rhombohedral LiNbO3 (R3c), tungsten at an interstitial site, using elemental reference phases for the atomic chemical potentials; HSE (remark: a lower state may be missing; an unsure finite-size correction; the guest may have taken a host atom's site; a hybrid suits this metal reservoir poorly; not checked against measurements); E_form (E_F at midgap): -3.26 eV; thermodynamically stable charge state at E_F = E_VBM + E_g/2: 6 e; formation energy at the VBM for charge state +6: -18.95 eV
W_6 cluster on the clean m-HfO2(-111) surface, lowest-lying isomer found, unreacted with the support; rev-vdW-DF2 (remark: the same calculation in r2SCAN+rVV10 missed its lab check; rests on an intact structure that is metastable against reacting with the surface; the program warned about an electronic state); −E_form per atom of the adsorbed cluster, relative to isolated adatoms (positive = stable): 3.40 eV; reaction energy for cluster(N) → cluster(N−1) + isolated adatom, all adsorbed: 4.03 eV; fragmentation energy into adsorbed clusters of 4 and 2 atoms: 4.52 eV; fragmentation energy into adsorbed clusters of 3 and 3 atoms: 5.22 eV
substoichiometric polar Pca2_1 ZrO2 with uncompensated oxygen vacancies occupying 1.56% of the O sublattice, uniform switching with interconversion of polar and spacer layers, Zr32O63 supercell, no external stress; GGA-PBEsol (remark: not checked against measurements); ΔE_sw (switching barrier): 41.5 meV per formula unit; total energy change on polarization reversal with the dopant configuration frozen: 7.0 meV per formula unit; P_sp (half the switching charge along c): 55.2 μC/cm2
Se_Mo substitutional impurity in unsupported Janus monolayer MoSSe with 2H structure; rev-vdW-DF2 (remark: not checked against measurements); formation energy when neutral (from solid Se and bcc Mo): 5.54 eV
N2H4 on dehydrated amorphous SiO2 with strained, exposed Si and 1.4 free OH/nm², not dissociated, surface concentration 0.69E14 cm-2; rev-vdW-DF2//r²SCAN+rVV10 (remark: the same calculation in r2SCAN+rVV10 missed its lab check; one small patch, and a learned potential made the glass; the surface is metastable, as it has a lower form); E_ads (negative for stable adsorption): -1.68 eV
(2×2)-O_fcc/Ir(111) at θ_O = 0.25, surface Ir atom (bonded to 9 Ir, and to C of the adsorbate; 1.1 Å below the adsorbate-free surface's top heavy atom) beside the adsorbed product of the step Ru(EtCp)2 → C14H17Ru* + H* (Ru(EtCp)2 dissociates at a C-H bond of an ethyl's CH3), 0.98 nm⁻² coverage; r²SCAN ΔSCF on r²SCAN+rVV10 geometries (remark: its lab check passed, but had no case like this; the product may have lower forms); BE(Ir 4f7/2) relative to the Fermi edge with single-line experimental calibration: 60.34 eV; binding energy offset of the iridium 4f7/2 photoemission peak from the substrate's own peak: -0.46 eV; initial-state Ir 4f7/2 chemical shift referenced to the substrate signal: -0.57 eV; final-state contribution to the Ir 4f7/2 core-level shift relative to the substrate peak: 0.11 eV
the gas-phase dissociative ionization e⁻ + ZrBr4 → ZrBr3⁺ + Br + 2 e⁻; r²SCAN-D4//ωB97X-D3(BJ) (remark: not checked against measurements); reaction threshold energy from thermochemistry at 0 K: 11.87 eV
GaN (space group P63mc) doped with 2.7×10²¹ cm⁻³ Ge (6.25% of the Ga sublattice), periodic charge-neutral doping, pristine r2SCAN lattice constants, SOC not included; TASK on r²SCAN geometries (remark: the same calculation in HSE06 missed its lab check; the Fermi level is uncertain); Fermi level position with respect to the valence band edge (E_F − E_v): 4.632 eV; doping-induced increase in optical bandgap: 1.975 eV
layered hexagonal (held flat) GaN with As on 8.33% of the anion sites, unstrained Ga48N44As4 supercell; r²SCAN+rVV10 (remark: not checked against measurements); energy relative to the wurtzite phase: 534.9 meV per formula unit
the reaction CH3Cl* → CH3* + Cl* on Ni(111); harmonic transition-state theory on RPBE//rev-vdW-DF2; log10(k_rev/s⁻¹) at 300 °C, per site at unit coverages: 0.2; log10 γ at 300 °C, γ = reaction probability per gas-surface collision: -7.9
Au (Fm-3m), tungsten–vacancy pair moving on the gold sublattice, path: the lowest for long-range travel; RPBE (remark: the same calculation in PBEsol missed its lab check); lowest principal value of the elastic dipole difference, saddle point minus orientation-averaged ground state (positive = expansive): 1.3 eV; middle eigenvalue of ΔP = P_saddle − ⟨P_ground state⟩, with ⟨ ⟩ the average over orientations (positive for lattice expansion): 2.5 eV; max. principal value of the migration dipole tensor, transition state minus orientational average of the ground state (> 0 for expansion): 8.4 eV
amorphous-state AlOF, reaction Al(NMe2)2* + F* → Al vacancy + AlF(NMe2)2(g) at a top Al atom (originally bonded to 4 F and 2 O), reconstructed surface, 1.39 nm² cell; r²SCAN+rVV10 (remark: not checked against measurements; one site of one small amorphous model); ΔE_des of the etch product: 5.87 eV
CuAl2 (I4/mcm), argon at an interstitial site, argon in its most stable position, adjacent to 8 Al and 4 Cu, with off-site displacement of host Al; r²SCAN; closest Ar-Al contact: 2.55 Å; closest Ar-Cu contact: 3.09 Å; distance from Ar to the nearest ideal Al lattice site (vacant): 1.81 Å
diamond cubic Si (Fd-3m), Au on Si's site next to In on Si's site, net spin 1 μB at charge -1 and 0 μB at charge -2; DD-r²SCAN (remark: from an extrapolated curve; such barriers missed their lab check, and real ones can be far lower); height of the crossing point above the initial-state minimum in the configuration coordinate diagram, hole capture at q = -2: 2.07 eV
Gd-substituted wurtzite GaN (50% cation-site substitution), 0 GPa, Ga24Gd24N48 quasirandom supercell, single configuration; r²SCAN (remark: not checked against measurements); a-axis length: 3.592 Å; lattice constant c: 5.311 Å
amorphous InGaZnO4 (cooled at 270 K/ps), Zn atom (neighbours O at 1.98, 2.07, 2.12 and 2.17 Å; H at 1.73 Å; nearest metal Zn at 2.78 Å; 1.73 Å from the defect) at interstitial H (charge -1; as H on metal; nearest metals Zn at 1.7 Å, In at 1.9 Å, Zn at 2.6 Å, Ga at 2.8 Å and Ga at 3.0 Å); HSE06 on r²SCAN geometries (remark: such values missed their lab check; a learned potential made the glass; usually not the lowest form at this charge; the sign means little, as η is near 1); C_Q (e²qQ/h) of ⁶⁷Zn: -10.9 MHz; EFG tensor asymmetry: 0.97
reaction Ru(Cp)* + O* → Ru(cyclo[CCHCHCHCH])* + OH* on Ru(10-11); rev-vdW-DF2; C-H bond length in the transition state (breaking bond): 1.47 Å; H···O distance in the TS geometry (bond making): 1.17 Å; transition-state imaginary-mode wavenumber with immobile slab atoms, sign dropped: 1224 cm^-1; q_ads(TS), net Bader charge: -0.75 e; ZPE(TS) − ZPE(reactant state): -0.18 eV
WC-type ZrTe, r²SCAN geometry; r²SCAN + Boltzmann transport with a constant mean free path (remark: this method missed its lab check; its Fermi surface is small, so slight doping could change this greatly); Hall carrier density at 295 K from the absolute value of the average Hall coefficient: 0.0604 ×10²² cm⁻³; carrier Hall mobility normalised to a mean free path of 1 nm at 295 K: 6.61 cm2/V·s
amorphous In-Ga oxide (In:Ga = 1:1), O atom (bonded to 2 In and 1 Ga at 1.85 to 2.14 Å), defect-free, quenched sample 3; r²SCAN (remark: such values missed their lab check; a learned potential made the glass); oxygen-17 quadrupolar coupling C_Q: 3.87 MHz; EFG tensor asymmetry: 0.67
pyridine adsorbed on fluorinated anatase TiO2(101), with 5.2 terminal F and 5.2 bridging F per nm², not dissociated, surface concentration 0.86E14 cm-2; r²SCAN+rVV10 (remark: not checked against measurements); E_ads (negative for stable adsorption): -0.83 eV
clean Mo(110) surface, reaction [C4H9S]* + MoOF4 → F* + [C4H9S]MoOF3* at a full inhibitor layer of butanethiol (bound by BuSH → C4H9S* + ½ H2; 5.9 per nm²), less one molecule per cell,, cell footprint 1.54 nm²; optB88-vdW//r²SCAN+rVV10 (remark: not checked against measurements); ΔE_rxn (separated reactants → adsorbed products): -3.02 eV; overall energy change of reaction from isolated reactants to isolated products: 1.32 eV
Si2N2O (Cmc21), P on Si's site, charge -2, spin 1/2, about C1 symmetry, nucleus: Si with 1 O at 1.63 Å and 3 N at 1.72 to 1.76 Å, 3.13 Å from the atom with the most spin; DD-PBE0 on HSE06 geometries (remark: this charge is never the stable one; the isotropic part lacks core polarization); ²⁹Si Fermi contact term: -11.2 MHz; ²⁹Si anisotropic HFCC A_aniso (A∥ = A_iso + 2A_aniso): -1.42 MHz
amorphous In-Ga-Zn-O (In:Ga:Zn = 2:2:1), O atom (bonded to 3 In and 1 Ga; 3.91 Å from the defect) at interstitial H (charge +1; as a hydroxyl; nearest metals In at 2.6 Å, In at 2.8 Å, In at 2.9 Å, In at 3.0 Å and Ga at 3.1 Å); HSE06 on r²SCAN geometries (remark: such values missed their lab check; a learned potential made the glass); oxygen-17 quadrupolar coupling C_Q: -1.91 MHz
single gas-phase pair of neutral Ga and Re atoms, best candidate found for the electronic ground state; scalar-relativistic r²SCAN; ε_HOMO(R = 1.4 Å): -4.14 eV; ε_HOMO(R = 1.5 Å): -4.41 eV; ε_HOMO(R = 1.6 Å): -4.62 eV; ε_HOMO(R = 1.8 Å): -4.99 eV; ε_HOMO(R = 2 Å): -4.67 eV; ε_HOMO(R = 2.2 Å): -4.31 eV